Calculated properties

According to HSE06, Au on In's site in amorphous InGaZnO4 (mean over sites) (remark: this method failed its lab check; a learned potential made the glass) has a transition level (0/2-) above E_v of 2.27 eV and a transition level (0/2-) below E_c of 0.42 eV. At the r2SCAN level, a-Fe84B10Co6 (remark: a learned potential made the glass) shows a harmonic heat capacity at 100 K of 0.241 J/(g K), a harmonic heat capacity at 150 K of 0.334 J/(g K), a harmonic heat capacity at 200 K of 0.384 J/(g K), a harmonic heat capacity at 250 K of 0.414 J/(g K), a harmonic heat capacity at 300 K of 0.433 J/(g K) and a harmonic heat capacity at 400 K of 0.453 J/(g K). At the r2SCAN+rVV10 level, non-crystalline Al2O3-Y2O3 (molar ratio 68:32) (remark: a learned potential made the glass) shows a minimum thermal conductivity at 300 K (Cahill-Pohl model) of 1.2 W/m·K, a high-temperature k_min from the Cahill model of 1.4 W/m·K, a longitudinal speed of sound of 6.54 km/s and a transverse sound speed c_T of 3.56 km/s. According to r2SCAN+rVV10, non-crystalline Si0.51Ca0.49O0.99N0.35 (remark: a learned potential made the glass; this method failed its lab check; its conductivities tend to be low) has an Allen-Feldman thermal conductivity at 100 K of 0.460 W/m·K, an Allen-Feldman thermal conductivity at 150 K of 0.628 W/m·K, an Allen-Feldman thermal conductivity at 200 K of 0.735 W/m·K, an Allen-Feldman thermal conductivity at 250 K of 0.808 W/m·K, an Allen-Feldman thermal conductivity at 400 K of 0.926 W/m·K and an Allen-Feldman thermal conductivity at 500 K of 0.966 W/m·K. At the r2SCAN+rVV10 level, amorphous Al71P29 oxide (remark: a learned potential made the glass) shows a minimum thermal conductivity at 300 K (Cahill-Pohl model) of 1.3 W/m·K, a high-temperature k_min from the Cahill model of 1.6 W/m·K, a longitudinal speed of sound of 6.96 km/s and a transverse sound speed c_T of 3.96 km/s. According to r2SCAN+rVV10, amorphous Ge33S67 (remark: a learned potential made the glass) has a harmonic heat capacity at 100 K of 0.274 J/(g K), a harmonic heat capacity at 150 K of 0.364 J/(g K), a harmonic heat capacity at 200 K of 0.423 J/(g K), a harmonic heat capacity at 250 K of 0.459 J/(g K), a harmonic heat capacity at 300 K of 0.483 J/(g K) and a harmonic heat capacity at 400 K of 0.509 J/(g K). According to r2SCAN+rVV10, non-crystalline SnO2-Ga2O3-ZnO (molar ratio 74:10.5:15.5) (remark: a learned potential made the glass) has a harmonic heat capacity at 100 K of 0.168 J/(g K), a harmonic heat capacity at 150 K of 0.250 J/(g K), a harmonic heat capacity at 200 K of 0.315 J/(g K), a harmonic heat capacity at 250 K of 0.364 J/(g K), a harmonic heat capacity at 300 K of 0.400 J/(g K) and a harmonic heat capacity at 400 K of 0.446 J/(g K). At the r2SCAN+rVV10 level, amorphous Sb32Ag5Se63 (remark: a learned potential made the glass; this method failed its lab check; its conductivities tend to be low) shows a harmonic Allen-Feldman heat conductivity at 300 K of 0.174 W/m·K and a D_th at 300 K of 0.128 mm²/s. At the r2SCAN+rVV10 level, amorphous In11Sn7Se52Te30 (remark: a learned potential made the glass) shows a mass density (ρ) of 5.31 g/cc. At the r2SCAN+rVV10 level, non-crystalline La0.52Al0.48O0.93N0.38 (remark: a learned potential made the glass) shows a mean Z*_Al of 2.54 e, a mean Z*_La of 3.97 e, a mean Z*_N of -2.80 e and a mean Z*_O of -2.40 e. At the r2SCAN+rVV10 level, non-crystalline Al2O3-Sc2O3 (molar ratio 75:25) (remark: a learned potential made the glass; this method failed its lab check; its conductivities tend to be low) shows a harmonic Allen-Feldman heat conductivity at 300 K of 1.44 W/m·K and a D_th at 300 K of 0.573 mm²/s. According to r2SCAN+rVV10, non-crystalline Te71Ag18Se11 (remark: a learned potential made the glass) has a mass density (ρ) of 6.345 g/cc, an E-modulus of 27.367 GPa, an average coordination number of 3.363, a mean bond length ⟨d⟩ of 2.846 Å and a formation energy of 0.068 eV/atom. At the r2SCAN level, non-crystalline Ta2O5-TiO2-Al2O3-Nb2O5 (molar ratio 39.8:43.8:12.5:3.9) (remark: a learned potential made the glass) shows a static dielectric constant of 18.522. At the r2SCAN+rVV10 level, amorphous In70Ge30 oxide (remark: a learned potential made the glass) shows a harmonic heat capacity at 100 K of 0.173 J/(g K), a harmonic heat capacity at 150 K of 0.252 J/(g K), a harmonic heat capacity at 200 K of 0.313 J/(g K), a harmonic heat capacity at 250 K of 0.358 J/(g K), a harmonic heat capacity at 300 K of 0.392 J/(g K) and a harmonic heat capacity at 400 K of 0.435 J/(g K). At the r2SCAN+rVV10 level, amorphous Ti89Si11 oxide (remark: a learned potential made the glass) shows a mass density (ρ) of 3.68 g/cc. At the r2SCAN level, a-Ni80Pd20 (remark: a learned potential made the glass) shows a mass density (ρ) of 9.63 g/cc.